crystal, space group, functional, result
MnZr₃Hf₃Te₂, P6̄2m, r²SCAN, resistivity times mean free path along worst axis 68.4 ×10⁻¹⁶ Ω m²; spin polarisation of current 36 %
AlZnNi₃Ca, P2/m, r²SCAN, resistivity times mean free path along worst axis 17.9 ×10⁻¹⁶ Ω m²
ScGeSi, Cmcm, r²SCAN, resistivity times mean free path along worst axis 18.6 ×10⁻¹⁶ Ω m²
Rh₃Co₂V₃, Pmmm, r²SCAN, resistivity times mean free path along worst axis 21.8 ×10⁻¹⁶ Ω m²
In₂HgY, P4/mmm, r²SCAN, resistivity times mean free path along worst axis 15.7 ×10⁻¹⁶ Ω m²
Mo3Mn8Ir, P3m1, r²SCAN, resistivity times mean free path along worst axis 56.5 ×10⁻¹⁶ Ω m²
HfAuN, I4/mmm, r²SCAN, resistivity times mean free path along worst axis 43.7 ×10⁻¹⁶ Ω m²
TaTe₂, R3̄m, r2SCAN+rVV10, resistivity times mean free path along worst axis 49.3 ×10⁻¹⁶ Ω m²
AgTe, C2/m, r2SCAN+rVV10, resistivity times mean free path along worst axis 30.1 ×10⁻¹⁶ Ω m²
Ca2Cu4Al5, Fmmm, r²SCAN, resistivity times mean free path along worst axis 25.2 ×10⁻¹⁶ Ω m²
AlMnW, I4mm, r²SCAN, resistivity times mean free path along worst axis 25.4 ×10⁻¹⁶ Ω m²
Sr2Zn15Al2, R-3m, r²SCAN, resistivity times mean free path along worst axis 22.8 ×10⁻¹⁶ Ω m²
Ir₆WTi, P6̄m2, r²SCAN, resistivity times mean free path along worst axis 16.0 ×10⁻¹⁶ Ω m²
RbK3Pt2As2, Pm, r2SCAN+rVV10, resistivity times mean free path along worst axis 734 ×10⁻¹⁶ Ω m²; spin polarisation of current -21 %
BaSrLa2, P4mm, r²SCAN, resistivity times mean free path along worst axis 62.6 ×10⁻¹⁶ Ω m²; spin polarisation of current 42 %
Er₅Si₄, Pnma, r²SCAN, resistivity times mean free path along worst axis 49.8 ×10⁻¹⁶ Ω m²; spin polarisation of current 17 %
Cu₃YCa, Cmcm, r²SCAN, resistivity times mean free path along worst axis 16.9 ×10⁻¹⁶ Ω m²
Co₃Cu₃Se₈, R3̄m, r²SCAN, resistivity times mean free path along worst axis 22.5 ×10⁻¹⁶ Ω m²
AlSc₃, P6₃/mmc, r²SCAN, resistivity times mean free path along worst axis 20.6 ×10⁻¹⁶ Ω m²; spin polarisation of current 23 %
Al₂Cu₂Pd₂HfMg, P4̄m2, r²SCAN, resistivity times mean free path along worst axis 15.4 ×10⁻¹⁶ Ω m²
Au₃PdBa₃, Imm2, r²SCAN, resistivity times mean free path along worst axis 33.2 ×10⁻¹⁶ Ω m²
FeSnIrO6, P-31c, r2SCAN+U, resistivity times mean free path along worst axis 315 ×10⁻¹⁶ Ω m²; spin polarisation of current 100 %
RhLaTe, P6₃/mmc, r²SCAN, resistivity times mean free path along worst axis 90.4 ×10⁻¹⁶ Ω m²
Ga₂In₉Mg, P4/mmm, r²SCAN, resistivity times mean free path along worst axis 12.6 ×10⁻¹⁶ Ω m²
Sr3Au6Ge2Si, P-3m1, r²SCAN, resistivity times mean free path along worst axis 26.1 ×10⁻¹⁶ Ω m²
RbPb2F7, Cmmm, r²SCAN, resistivity times mean free path along worst axis 74.6 ×10⁻¹⁶ Ω m²
La₅S₇, C2/m, r2SCAN+rVV10, resistivity times mean free path along worst axis 266 ×10⁻¹⁶ Ω m²
RuNbSi, Ima2, r²SCAN, resistivity times mean free path along worst axis 58.0 ×10⁻¹⁶ Ω m²
AlAgY₃, Cmcm, r²SCAN, resistivity times mean free path along worst axis 59.8 ×10⁻¹⁶ Ω m²
Sn₂Pd₄MgLa, R3̄m, r²SCAN, resistivity times mean free path along worst axis 26.0 ×10⁻¹⁶ Ω m²
Sn₂V₃Ta₃, R32, r²SCAN, resistivity times mean free path along worst axis 24.5 ×10⁻¹⁶ Ω m²
mu-Nb6Fe7, R-3m, r²SCAN, resistivity times mean free path along worst axis 43.7 ×10⁻¹⁶ Ω m²